Simulation summary

compound  space group  functional  remark  net magnetic moment [μB/atom]  observed
NdSBr  P21/c  r2SCAN+rVV10  4f moments left out  0.00  -
rhodium(III) iodide (RhI3)  C2/m, no. 12  r2SCAN+D4  -  0.00  -
Fe6AlSi  P4/mmm, no. 123  r²SCAN  -  1.80  Fe3Al0.5Si0.5 (alloy): saturation moment per atom 1.38 μB (10 K, spontaneous magnetisation, vibrating sample magnetometer)
La2ZrO5  Pnma, no. 62  HSE06  -  0.00  -
HfPd5Si  P4/mmm  r²SCAN  -  0.00  -
UNiGa5  P4/mmm, no. 123  r²SCAN  -  0.00  -
niobium diphosphide (NbP2)  C2/m, no. 12  r²SCAN  -  0.00  -
ZnNiGeO4  Imma, no. 74  r2SCAN+U  -  0.00  -
Li2Mg2Cu  R-3m, no. 166  LDA  -  0.00  -
Ti3InN  Pm-3m, no. 221  r²SCAN  -  0.00  -
TiMoC2  P6_3/mmc, no. 194  r²SCAN  -  0.00  -
Mn6Co5Ge  P3m1, no. 156  r²SCAN  -  1.59  -
Zr4CoPd  P4/mcc, no. 124  r²SCAN  -  0.00  -
Bi23Ge2SbO40  P1  r2SCANh  -  0.00  -
Ba7Cr(O2)8  Cm, no. 8  PBE0  the magnetic order is undecided  0.17  -
La2Fe2Ge2N  C2/m, no. 12  r²SCAN  -  0.00  -
tantalum tetratelluride (TaTe4)  P4/ncc, no. 130  r2SCAN+rVV10  -  0.00  -
Ti6Ni16Si7 G-phase  -  PBEsol  -  0.00  -
Cu2HgGeTeSe3  Cm, no. 8  r²SCAN  -  0.00  -
RbHoP2O7  P2_1/c, no. 14  r2SCAN+rVV10  4f moments left out  0.00  -
Al2Te4O11  P2_1/c, no. 14  HSE06  -  0.00  -
YAuO2  R-3m, no. 166  r²SCAN  -  0.00  -
β-zirconium  -  r²SCAN  -  0.00  -
Ba3PdCd3  Imm2, no. 44  r²SCAN  -  0.00  -
Pt4BeZn3  P4/mmm  r²SCAN  -  0.00  -
WCo3  P-6m2, no. 187  r²SCAN  -  0.00  -
ordered MgSe0.75S0.25  Pmm2, no. 25  r2SCAN+rVV10  -  0.00  -
Tc3Ni9Ga3Al  P4/mmm, no. 123  r²SCAN  -  0.00  -
Th3Cu4P4O2  I4/mmm, no. 139  r²SCAN  -  0.00  -
Zr3ZnC  Cmcm, no. 63  r²SCAN  -  0.00  -
Pd6Se  Pnma  r²SCAN  -  0.00  -
thallium tungstate (Tl2WO4)  C2, no. 5  r²SCAN  -  0.00  -